Simulation summary

crystal; space group; system; theory; result
InMgSb; R3m, rhombohedral; (0001) plane strained biaxially by -1.2%; HSE06; computed electronic band gap 0.00 eV
Sn5Ge2C3; R3m, rhombohedral; -; LDA; DOS near EF (about ±0.2 eV) 0.213 states/eV per atom
Ag6Cu; R-3, rhombohedral; -; MACE-MPA-0 (machine-learned potential); K0 87 GPa
SiC (silicon carbide); P3m1, trigonal; (11-20) plane strained biaxially by +1%; MEAM (force field); "E(ε) − E(0) 3.069 meV per atom; direction-averaged in-plane stress σip (positive for tension) 4.712 GPa"